IrLaSi$_{3}$ (I4mm, tetragonal), neutral iridium on the lanthanum site, 25-atom cell, chemical potentials of the pure elements by DFT-PBEsol -> formation energy 4.42 eV
WTaS2Se2 (P-6m2), neutral Se-on-S antisite, 24-atom cell, from the pure elements by rev-vdW-DF2 (remark: doubtful: it includes the strain energy of another functional's geometry) -> formation energy 0.65 eV
AlGaInSb$_{3}$ (Imm2, orthorhombic), neutral antimony on the indium site, 30-atom supercell at +2% (100) epitaxial strain ({100} in tetragonal indexing), pure-element chemical potentials by DFT-PBEsol (remark: doubtful) -> formation energy 1.33 eV
cubic strontium titanate (Pm$\bar{3}$m, cubic), neutral vacancy on the strontium sublattice, 40-atom cell, chemical potentials of the pure elements by SevenNet-l3i5+D3(BJ) (machine-learned potential) -> formation energy 8.84 eV
Ga$_{2}$Pt$_{2}$ScTa (Pmc2$_{1}$, orthorhombic), neutral gallium on the scandium site, 24-atom cell, chemical potentials of the pure elements by PET-OMAD-S (machine-learned potential) -> formation energy 2.43 eV
Al$_{3}$O$_{6}$Y (R3, rhombohedral), neutral vacancy on the aluminum sublattice (site 2 of 3), 40-atom cell, chemical potentials of the pure elements by revPBE (remark: doubtful: it includes the strain energy of another functional's geometry) -> formation energy 10.67 eV
HfN$_{3}$NbZr (I4mm, tetragonal), neutral vacancy on the niobium sublattice, 30-atom cell, chemical potentials of the pure elements by DFT-PBEsol -> formation energy 0.77 eV
ordered Sn$_{0.5}$Si$_{0.5}$S$_{2}$ (P$\bar{4}$m2, tetragonal), neutral vacancy on the silicon sublattice, 24-atom cell, chemical potentials of the pure elements by r2SCAN+rVV10 (remark: doubtful) -> formation energy 5.51 eV
BrCl$_{5}$Na$_{6}$ (C2/m, monoclinic), neutral vacancy on the chlorine sublattice (site 1 of 3), 36-atom cell, chemical potentials of the pure elements by r2SCAN+D4 (remark: doubtful: it includes the strain energy of another functional's geometry) -> formation energy 5.08 eV
Ge$_{3}$S$_{4}$Se$_{4}$Si (P1, triclinic), neutral vacancy on the germanium sublattice (site 2 of 3), 36-atom cell, chemical potentials of the pure elements by DFT-PBE (remark: doubtful: it includes the strain energy of another functional's geometry) -> formation energy 2.36 eV
SnSi3C4 (P3m1), neutral Si-on-C antisite (site 3 of 4), under -1.5% of biaxial strain in the (0001) plane (on the ordered crystal's own axes), 32-atom cell, from the pure elements by PBE+D3(BJ) (remark: doubtful: it includes the strain energy of another functional's geometry) -> formation energy 3.94 eV
GaSb (gallium antimonide), neutral vacancy on the antimony sublattice, supercell size: 32 atoms, chemical potential limit: Sb-rich by DFT-PBEsol -> formation energy 3.00 eV
Mo$_{3}$S$_{4}$Se$_{2}$, neutral sulfur on the selenium site in a sheet, 36-atom cell, chemical potentials of the pure elements by RPBE (remark: doubtful: it includes the strain energy of another functional's geometry) -> formation energy -0.29 eV
MoS$_{4}$Ti (P$\bar{6}$m2, hexagonal), neutral vacancy on the sulfur sublattice (next to 3 Mo), 24-atom cell, chemical potentials of the pure elements by rev-vdW-DF2 -> formation energy 3.46 eV
Al$_{5}$As$_{3}$GaP$_{3}$ (P3m1, trigonal), neutral vacancy on the aluminum sublattice (site 2 of 5), 48-atom cell, chemical potentials of the pure elements by DFT (LDA) (remark: doubtful: it includes the strain energy of another functional's geometry) -> formation energy 4.86 eV
ReScTaZn (F$\bar{4}$3m, cubic), neutral vacancy on the zinc sublattice, 32-atom cell, chemical potentials of the pure elements by DFT-PBEsol -> formation energy 1.56 eV
Al$_{3}$As$_{3}$GaSb (R3m, rhombohedral), neutral arsenic on the gallium site, 32-atom cell, chemical potentials of the pure elements by PET-MAD-S 1.6 (machine-learned potential) -> formation energy 1.84 eV
fluorite calcium fluoride, neutral vacancy on the fluorine sublattice, supercell size: 24 atoms, chemical potential limit: F-rich by SevenNet-0 (machine-learned potential) -> formation energy 6.87 eV
ordered Hf$_{0.75}$Zr$_{0.25}$S$_{2}$ (P$\bar{3}$m1, trigonal), neutral hydrogen interstitial, 36-atom cell, chemical potentials of the pure elements by DFT-r2SCAN (remark: doubtful: it includes the strain energy of another functional's geometry) -> formation energy 1.07 eV
Al$_{2}$As$_{4}$BGa (Pm, monoclinic), neutral vacancy on the gallium sublattice, 32-atom cell, chemical potentials of the pure elements by MACE-MPA-0 (machine-learned potential) -> formation energy 2.03 eV
NiAs-type rhodium monotelluride, neutral nitrogen interstitial, supercell size: 32 atoms, chemical potential limit: Rh-rich by DFT-PBEsol (remark: doubtful) -> formation energy 2.72 eV
InGa2Al3N6 (Cm), neutral Ga vacancy (site 2 of 2), 36-atom cell, from the pure elements by DFT-PBE -> formation energy 6.74 eV
Pt$_{3}$SSe$_{7}$Sn (Pm, monoclinic), neutral vacancy on the platinum sublattice (next to 1 S and 5 Se), 24-atom cell, chemical potentials of the pure elements by DFT-r2SCAN (remark: doubtful: it includes the strain energy of another functional's geometry) -> formation energy 3.28 eV
Ga3Sb2As (Imm2), neutral H interstitial, 30-atom cell, from the pure elements by WC (remark: doubtful: it includes the strain energy of another functional's geometry) -> formation energy 1.43 eV
Pt3TeSSe4 (Cm), neutral Pt vacancy (next to 1 S, 3 Se and 2 Te), 27-atom cell, from the pure elements by r2SCAN+D3(BJ) (remark: doubtful: the cell, or its vacuum, may be too small for this result) -> formation energy 2.02 eV
Hg$_{2}$Te$_{3}$Zn (C2, monoclinic), neutral mercury on the zinc site, 24-atom supercell, -2% in-plane biaxial strain, (100)-oriented in the ordered crystal's frame, pure-element reservoirs by DFT-PBEsol -> formation energy 0.37 eV
C$_{5}$Nb$_{2}$Si$_{3}$ (Cm, monoclinic), neutral vacancy on the silicon sublattice (site 1 of 2), 30-atom cell, chemical potentials of the pure elements by PET-OMat-S (machine-learned potential) -> formation energy 3.23 eV
PdNiGeSi (Pm), neutral Ge-on-Pd antisite (site 1 of 2), 32-atom cell, from the pure elements by DFT-PBEsol -> formation energy 2.76 eV
Au$_{2}$CuIn (P4/mmm, tetragonal), neutral indium on the gold site, referenced to the elemental phases, 32 atoms per supercell, biaxial ε$_{∥}$ = +1% in (001) by DFT-PBE -> formation energy 0.56 eV
Bi$_{2}$GeO$_{5}$ (Cmc2$_{1}$, orthorhombic), neutral vacancy on the oxygen sublattice (1-fold site), 32-atom cell, chemical potentials of the pure elements by SevenNet-l3i5 (machine-learned potential) -> formation energy 2.81 eV
GaS (gallium(II) sulfide) (R$\bar{3}$m, rhombohedral), neutral vacancy on the gallium sublattice, (0001) biaxial strain ε = +2.4%, 64-atom cell, S-rich limit by DFT (LDA) (remark: doubtful: it includes the strain energy of another functional's geometry) -> formation energy 1.13 eV
Na3OCl (Pm-3m), neutral O vacancy, 40-atom cell, from the pure elements by r2SCAN+D3(BJ)-ATM -> formation energy 5.58 eV